First-principles data

Compound & Symmetry & Case & Method & Result \\
\hline
SiC & F-43m & O on C's site at the C core of the 30° Shockley partial, Burgers vector 1/6⟨112⟩, line along ⟨110⟩, glide plane (111), core structure: glide set, with its core atoms paired along the line, one defect per 12.3 Å of line & r²SCAN & d_min(O–X) in bulk, X = any neighboring atom, charge state +2 2.00 Å; Löwdin partial charge of O in the bulk for the +2 charge state -0.68 e \\
GaP & F-43m & O_P substitutional defect at a 30° Shockley partial with P core, Burgers vector 1/6⟨112⟩, line along ⟨110⟩, glide plane (111), core structure: glide set, with its core atoms paired along the line, one defect per 15.4 Å of line & r²SCAN & O nearest-neighbour distance at the dislocation core (q = -1) 1.95 Å; Loewdin partial charge of the oxygen atom at the dislocation core, for overall defect charge -1 -0.68 e; lowest-energy site to core center distance (q = -1) 0.9 Å; excess Voronoi cell volume in the defect-free core at its preferred segregation site (charge state -1) 0.5 % \\